DFT results

r2SCAN+rVV10 predicts that the etch step *Al + *OH + HF(g) → *Al-F + H2O(g) (HF turning OH into H2O) on OH-terminated α-Al2O3(0001) (hydroxylated, 15.3 bridging groups per nm²) (surface area of 1.37 nm² per cell) has an aluminum-fluorine distance in the transition-state geometry, for the bond that forms of 2.63 angstrom, an oxygen-hydrogen distance in the transition-state geometry, for the bond that forms of 1.00 angstrom, an interatomic F-H distance in the activated complex (bond cleaved by the reaction) of 1.50 angstrom, an O-Al distance at the transition state, a bond that the reaction breaks, shorter of two of 3.86 angstrom, a r‡(O-Al), longer of two cleaved bonds of 4.27 angstrom and a lower-bound estimate of the imaginary harmonic frequency at the transition state of 115 cm^-1.